{"compound": "HfTaC2", "space_group": "R-3m", "system": "compare: mixture", "method": "LDA against the same mixture relaxed again", "ΔE_LDA vs. competing-phase mixture [meV per atom]": -14}
{"compound": "TlO(OH)", "space_group": "Pmn21", "method": "HSE06", "B (HSE06) [GPa]": 104.1, "shear modulus (HSE06) [GPa]": 37, "Young's modulus E from the HSE06 hybrid functional [GPa]": 99}